Calculated properties

According to r2SCAN meta-GGA, substitutional Sn on the Ir site at the Σ3 (112)[1$\bar{1}$0] symmetric tilt grain boundary of CsCl-type IrAl (substituting for Ir 1.4 Å from the boundary plane, one solute atom per 0.88 nm²) (remark: not checked against measurements) has a segregation energy from a substitutional site in bulk IrAl (negative if bound) of -1.61 eV.